Simulation summary

MoCrLa2O8 (space group C2) | PBEsol (remark: doubtful: the cell and its end members may not have kept one structure) | energy of mixing from LaMoO4 and LaCrO4 in the C2/c structure -24.81 meV/atom